Simulation summary

We ran AM05 on WMoP₂As₂ (Cm) (+2% uniaxial strain along [001], other dimensions held) and found that its density of states within about 0.2 eV of the Fermi level is 0.192 states/eV per atom.
We ran rev-vdW-DF2 on TiPtSe₄ (P3̄m1) (on the lattice of CrPtSe4) and found that its mean distance to the nearest neighbour is 2.543 Å and its mean distance from the Ti site to its 6 nearest neighbours is 2.581 Å.